DFT results

unsupported 4-cation-layer (011) slab cleaved from ferroelectric o-HfO2 (Pca21), spontaneous polarization along c, positive termination takes up 1 OH⁻ and negative termination 1 H⁺, both per 37 Å²
functional: r2SCAN+rVV10
remark: not checked against measurements
average M–O_2c bond length on the positive polar face: 1.97 Å
avg. Bader charge of O (CN = 2, +P surface): -1.25 e
average M–O_3c bond length on the positive polar face: 2.09 Å
avg. Bader charge of O (CN = 3, +P surface): -1.29 e
average cation–OH bond length for 1-fold coordinated OH on the positive polar surface: 1.93 Å
mean atoms-in-molecules (AIM) charge of OH linked to 1 cation on the positively poled face: -0.63 e

perovskite SrTiO3, (110) film clamped to the lattice of CaRuO3, space group Imma, pseudocubic axes a ≤ b
functional: DFT (LDA)
remark: not checked against measurements
lattice parameter along the a axis: 3.846 Å
length of lattice vector b: 3.846 Å
unit-cell dimension c: 3.772 Å
Vf.u.: 55.76 Å^3
mean metal–anion–metal bridging angle between octahedra: 167.8 degrees
max. cell-angle deviation from 90°: 2.2 degrees

non-crystalline InGaZnO4, In atom (with a share of the trapped electrons; neighbours O at 2.10, 2.10, 2.20, 2.29 and 2.42 Å; nearest metal Ga at 3.16 Å; 2.12 Å from the defect) at an O vacancy (charge 0; the missing O was bonded to 1 In, 1 Ga and 1 Zn; nearest metals Ga at 1.8 Å, In at 2.1 Å, Zn at 2.4 Å, Ga at 2.8 Å and Ga at 3.2 Å)
functional: LAK ΔSCF on r2SCAN geometries
remark: not checked against measurements; a learned potential made the glass; it may ionize in a larger cell
In 3d core-level binding energy shift relative to the In average in the defect-free film: -0.58 eV

interstitial H defect in the near-interface region of model 2 of the SiO2/Si(001) stack, 0.1 Å into the Si from interface 2, bonded to 2 Si at charge +1, bonded to 1 Si at charge -1, Fermi level at the VBM of Si, against H2 molecules
functional: DFT-r2SCAN
remark: one site in one model; includes a wider rearrangement of the stack; not checked against measurements
E^f (q = +1): 0.18 eV

SrTl (Pm-3m), r2SCAN-relaxed structure
functional: r2SCAN with spin–orbit coupling + Boltzmann transport with a constant relaxation time
remark: the same calculation in r2SCAN missed its lab check on Hall coefficients for a constant mean free path
ordinary RH at 295 K (low-field limit, negative if electron-like): 0.106 ×10⁻¹⁰ m³/C

epsilon-HfH2 (I4/mmm)
functional: rev-vdW-DF2
minimum Hf-Hf distance: 3.263 Å
minimum H-H distance: 2.143 Å
shortest hydrogen-hafnium distance: 2.043 Å

Si(100)-(2×1), with one Cl on each dimer atom, (tert-butyl)phosphine adsorbed, 1.18 nm² cell, gas at 10 Pa
functional: transition-state theory on HSE06-D3(BJ)//r2SCAN+rVV10
remark: not checked against measurements
log10 of the equilibrium fractional coverage by the intact molecule at 250 °C, ignoring reactions: -9.5

a-Si3N4 with an areal density of 4.3 per nm² for NH2 and 4.3 per nm² for NH, reaction N-H* + PH2(tBu) → N-PH(tBu)* + H2 (PH2(tBu) = (tert-butyl)phosphine), surface cell area 1.16 nm², p = 10 Pa
functional: transition-state theory on HSE06-D3(BJ)//r2SCAN+rVV10
remark: r2SCAN+rVV10 missed its lab check on sticking probabilities; its edge-sharing tetrahedra may be unusually reactive; one patch of a glass that a learned potential made; the slab has a lower form; with estimated vibrations
activation energy of the reaction from the adsorbed state, from the local Arrhenius slope at 250 °C: 2.21 eV
log10 of the rate constant from the adsorbed state in s⁻¹ at 250 °C: -10.5
base-10 logarithm of the reverse rate coefficient in s⁻¹ at 250 °C: -5.1
log10 γ (γ = reaction probability per collision) at 250 °C: -21.6

amorphous oxide of Ga and Zn in the atomic ratio 5:1, O atom (bonded to 3 Ga; 3.73 Å from the defect) at interstitial H (charge -1; as a hydroxyl; nearest metals Zn at 2.4 Å, Ga at 2.4 Å, Ga at 2.9 Å, Ga at 3.1 Å and Ga at 3.6 Å)
functional: LAK on r2SCAN geometries
remark: such values missed their lab check; a learned potential made the glass; metals trap two of the electrons, and in HSE06 such forms are almost never as stable as charge +1; includes a lasting rearrangement of the glass
¹⁷O NMR quadrupolar coupling parameter C_Q: 5.26 MHz

CH3CNCH3 on Co/Si-terminated CoSi2(110)
functional: r2SCAN+rVV10//rev-vdW-DF2
remark: the same calculation in rev-vdW-DF2 missed its lab check
formation energy relative to CH4(g), NH3(g) and H2(g): 2.22 eV

the reaction Ti(N(CH3)2)Cl* → Ti(N(CH3)2)* + Cl* on N/Ti-terminated TiN(100)
functional: harmonic transition-state theory on RPBE//rev-vdW-DF2
log10(kf/s⁻¹) at 200 °C: -4.1
log10(kf/s⁻¹) at 300 °C: -1.1
log10(kf/s⁻¹) at 400 °C: 1.0
log10 of the reverse reaction rate per site in s⁻¹ at unit coverages and 300 °C: 11.2

Mo(CO)6(ads) → Mo(CO)5(ads) + CO(ads) on Mo(111)
functional: optB88-vdW//rev-vdW-DF2
remark: the same calculation in rev-vdW-DF2 missed its lab check
energy barrier for the surface reaction from the adsorbed initial state: 0.06 eV
apparent activation energy relative to the gas-phase reactant: -4.06 eV

monoclinic ZrO2 (P21/c), vacancy on the oxygen sublattice (V_O), at the O site with 3 Zr neighbors (average distance 2.09 Å), spin moment 0 μB in the +2 charge state and 1 μB in the +1 charge state
functional: DFT-HSE06
remark: such barriers missed their lab check, and real ones can be far lower
Marcus barrier for electron capture in charge state +2: 0.05 eV

the gas-phase reaction Si3H8 → SiH3SiSiH3 + H2
functional: transition-state theory on ωB97M-V//PBE0-D3(BJ) with Lindemann falloff
remark: this method missed its lab check on main-group rates; the saddle lies below the separated products
log10 of the first-order rate constant in s⁻¹ at 300 °C under 100 Pa of N2: -4.5

(10-10) surface of fluorinated wurtzite-type ZnO, 11.9 F atoms/nm², reaction Zn* + 2 F* + H(Me2amd)(g) → Zn vacancy + ZnF(Me2amd)(g) + HF(g) (Me2amd = N,N'-dimethylacetamidinate) at a top Zn atom (originally bonded to 4 F and 1 O), 1.34 nm² surface cell
functional: RPBE//r2SCAN+rVV10
remark: r2SCAN+rVV10 missed its lab check on which materials etch; the surface is metastable, as it has a lower form
overall reaction energy, normalized per atom removed: 1.44 eV

one Pt atom on free-standing monolayer 1H-MoTe2 with two Te vacancies, one in each face and as close as they can be
functional: rev-vdW-DF2 on r2SCAN+rVV10 geometries
remark: not checked against measurements; leaving the opening costs more
energy barrier for passing through the monolayer from its lowest-energy site: 1.10 eV

amorphous oxide of In and Zn in the atomic ratio 1:1, O atom (bonded to 3 In and 1 Zn; 2.91 Å from the defect) at an O vacancy holding one H (charge +1; as H on metal; the missing O was bonded to 4 In; nearest metals In at 2.1 Å, In at 2.1 Å, In at 2.4 Å, In at 2.5 Å and In at 3.6 Å)
functional: DFT-r2SCAN
remark: not checked against measurements; a learned potential made the glass; without the cell's charged background, about 0.2 eV higher per unit of positive charge; with the core hole its sign may differ
initial-state O 1s core-level binding energy shift relative to the O average in the defect-free film: 0.41 eV
initial-state O 1s core-level binding energy shift relative to the same atom in the defect-free structure: 0.06 eV

a-In–Ga–Zn–O with cation ratio In:Ga:Zn = 3:2:1, Ga atom (neighbours O at 1.81, 1.85 and 1.89 Å; H at 1.61 Å; nearest metal Ga at 3.19 Å; 1.61 Å from the defect) at an O vacancy holding two H (charge +2; as one H on metal and a hydroxyl; the missing O was bonded to 2 In, 1 Ga and 1 Zn; nearest metals Ga at 1.9 Å, Zn at 2.4 Å, In at 2.7 Å, In at 3.0 Å and In at 3.7 Å)
functional: LAK ΔSCF on r2SCAN geometries
remark: not checked against measurements; a learned potential made the glass; without the cell's charged background, about 0.2 eV higher per unit of positive charge
Ga 2p core-level binding energy shift relative to the Ga average in the defect-free film: 0.26 eV

clean Ru(0001) surface, reaction [C4H7O]* + HfCp(NMe2)3 → NMe2* + [C4H7O]Hf(C5H5)(NMe2)2* (HfCp(NMe2)3 = (cyclopentadienyl)tris(dimethylamido)hafnium) at a full inhibitor layer of butanal (bound by butanal → C4H7O* + ½ H2; 3.8 per nm²), less one molecule per cell,, surface cell area 1.57 nm², p = 10 Pa
functional: transition-state theory on r2SCAN+rVV10
remark: not checked against measurements; from a constrained structure, not a true saddle; with estimated vibrations
lg(A/s⁻¹) for the forward reaction of the adsorbed reactant, T = 250 °C: 8.4
log10 of the rate constant from the adsorbed state in s⁻¹ at 250 °C: 2.0

Si–N bond cleavage by aqueous HF2⁻ in the silicon nitride cluster model Si(NHSiH3)(OH)2-NHSiH3, plus 3 explicit H2O, etchant conc. 1 M, proceeding associatively
functional: ωB97M-V/SMD//B3LYP-D4
remark: this method missed its lab check
electronic complexation energy (reactant complex minus separated reactants): -55.2 kJ mol⁻¹
electronic energy of the first saddle point (Si–F bond formation) measured from the separated reactants: -24.3 kJ mol⁻¹
electronic energy of the intermediate adduct with respect to the isolated reactants: -83.6 kJ mol⁻¹
Eel(TS2, Si–N cleavage) − Eel(separated reactants): -70.9 kJ mol⁻¹
relative electronic energy of the product complex (separated reactants set to zero): -81.9 kJ mol⁻¹

amorphous In-Ga-Zn oxide (In:Ga:Zn = 1:1:2), O atom (bonded to 1 In, 1 Ga and 2 Zn; to 1 In, 1 Ga and 1 Zn without the defect; 2.09 Å from the defect) at an O vacancy (charge +2; the missing O was bonded to 2 Ga and 1 Zn; nearest metals Ga at 1.7 Å, Zn at 1.9 Å, Ga at 1.9 Å, Zn at 3.3 Å and In at 3.3 Å)
functional: DFT-r2SCAN
remark: not checked against measurements; a learned potential made the glass; the structure isn't a minimum in HSE06; includes a lasting rearrangement of the glass; without the cell's charged background, about 0.2 eV higher per unit of positive charge; with the core hole its sign may differ
initial-state O 1s core-level binding energy shift relative to the O average in the defect-free film: 0.47 eV
initial-state O 1s core-level binding energy shift relative to the same atom in the defect-free structure: 0.77 eV

gas-phase dissociative ionization e⁻ + n-C3F7OCH3 → C2F5⁺ + CH3OCF2 + 2 e⁻, parent molecule: heptafluoropropyl methyl ether
functional: B2GP-PLYP-D3(BJ)//ωB97X-D3(BJ)
remark: this method's mean absolute error is over its lab check's limit
thermochemical threshold at 0 K: 13.08 eV

D0a MoNi3, after r2SCAN structural relaxation, unit cell with a < c < b
functional: DFT-HSE06
⟨vF⟩: 4.79 ×10⁵ m/s

gaseous ZnMe(OiPr), name: isopropoxo(methyl)zinc
functional: ωB97M-V//ωB97X-D3(BJ)
E(cation, optimized) − E(cation, neutral geometry): -0.37 eV

α-quartz SiO2(0001) (9.7 geminal silanols per nm²) with adsorbed OH, molecularly adsorbed at 0.70 per nm²
functional: r2SCAN+rVV10
adsorbate net charge from Bader analysis: 0.01 e
adsorption-induced vacuum level shift: 0.07 eV
adsorbate spin magnetic moment from Hirshfeld partitioning (absolute value): 0.99 μ_B

gas-phase reaction Ru(chd)(CO)2 + Si(OOH)(OSiH3)3 → RuH(OOSi(OSiH3)3)(chd)(CO)2, second reactant: a molecular model of a hydroperoxide; surface modeled: silica; chd: 1,3-cyclohexadiene
functional: transition-state theory with Eckart tunneling on PBE0-D3(BJ)//ωB97X-D3(BJ)
remark: not checked against measurements
log10 k at 100 °C (high-pressure limit, k in cm³ molecule⁻¹ s⁻¹): -24.5
log10 k at 200 °C (high-pressure limit, k in cm³ molecule⁻¹ s⁻¹): -23.1
log10 k at 300 °C (high-pressure limit, k in cm³ molecule⁻¹ s⁻¹): -22.2
log10 k at 400 °C (high-pressure limit, k in cm³ molecule⁻¹ s⁻¹): -21.5

isolated neutral Ne–Xe atom pair, lowest electronic state found, classical scattering, repulsive part of the potential, vs. center-of-mass energy
functional: scalar-relativistic Hartree-Fock
remark: the same calculation in r2SCAN missed its lab check on noble gases' repulsion below 80 eV
cross section for momentum transfer at an energy of 100 eV: 3.65 Å²
cross section for momentum transfer at an energy of 300 eV: 2.18 Å²
cross section for momentum transfer at an energy of 1000 eV: 1.07 Å²
cross section for momentum transfer at an energy of 3000 eV: 0.496 Å²

Pca21-phase Hf0.5Zr0.5O2 doped with 6.25% Gd and 3.12% Si (cation-site basis) and containing 1.56% compensating O vacancies (O-site basis), zero pressure, single Zr15Hf14Gd2SiO63 SQS realization, uniform (no nucleation or domain walls) switching through the tetragonal phase
functional: DFT-PBEsol
remark: the same calculation in r2SCAN+rVV10 missed its lab check; real films switch at far lower fields
Ec (intrinsic, max. path slope, forward): 7.8 MV/cm
intrinsic coercive field from the maximum slope of the switching path, backward: 5.4 MV/cm

2L α-In2Se3 (tetrahedral sides outward, AbBcA/BaCcB → AbBcA/CbAaC sliding), +2% in-plane biaxial strain, sites labeled bottom to top, uppercase for anions and lowercase for cations
functional: optB86b-vdW
remark: not checked against measurements
in-plane lattice constant held at that of the equally strained single layer: 4.128 Å
change in the electrostatic potential rise from the vacuum below to the vacuum above: -63.4 mV
magnitude of ΔP_2D/2 on switching (out-of-plane dipole per unit area): 0.281 pC/m
monolayer 2D elastic constant C11: 58.5 N/m
monolayer 2D elastic constant C12: 22.1 N/m

5-layer stack of MoS2 in AbA BcB CaC AcA CbC stacking, stacking listed bottom to top, anions in uppercase
functional: optB86b-vdW
remark: not checked against measurements
interlayer distance between the facing atomic planes of layers 1 and 2 from the bottom: 3.036 Å
interlayer distance between the facing atomic planes of layers 2 and 3 from the bottom: 3.035 Å
interlayer distance between the facing atomic planes of layers 3 and 4 from the bottom: 3.059 Å
interlayer distance between the facing atomic planes of layers 4 and 5 from the bottom: 3.038 Å

first transition structure for hydrolytic Si–N bond scission aided by HF in Si(OH)3-NH2 (a molecular model of silicon nitride) in aqueous medium, 3 further explicit waters, etchant at 1 mol/L, associative path; at this point: Si-O forms
functional: B3LYP-D4/C-PCM
Si–N(leaving group) distance: 1.872 Å
imaginary-mode frequency νi (magnitude): 106 cm⁻¹
Si-O distance (forming bond): 2.391 Å
∠(incoming group···central atom–leaving group): 173 degrees

amorphous oxide of In and Zn in the atomic ratio 1:3, Zn atom (bonded to 4 O; 3.15 Å from the defect) at an O vacancy (charge 0; the missing O was bonded to 1 In and 3 Zn; nearest metals Zn at 1.6 Å, Zn at 1.8 Å, In at 1.9 Å, Zn at 3.1 Å and Zn at 3.2 Å)
functional: LAK on r2SCAN geometries
remark: such values missed their lab check; a learned potential made the glass; it may ionize in a larger cell
⁶⁷Zn C_Q: -19.1 MHz